First-principles data

Crystal  Case  Functional  Remark  Axial ¹⁰⁷Ag hyperfine coupling b (A∥ = a + 2b) [MHz]
c-elemental silicon  substitutional Ag, charge -1, spin 1, about C3v symmetry, nucleus: Ag with 4 Si at 2.41 to 2.46 Å, part of the defect and with the most spin  HSE06  transition-metal guests' couplings missed their lab check; the ground state is unsure; the orbital term is left out, and may be large  8.80
alpha-quartz silicon(IV) oxide  Ag incorporated on the Si sublattice, charge 0, spin 1/2, about C2 symmetry, nucleus: Ag with 4 O at 1.89 to 2.05 Å, part of the defect, 2.05 Å from the atom with the most spin  r2SCAN on HSE06 geometries  transition-metal guests' couplings missed their lab check; HSE06, which gave the structure, may spread the hole too far; the orbital term is left out, and may be large  20.1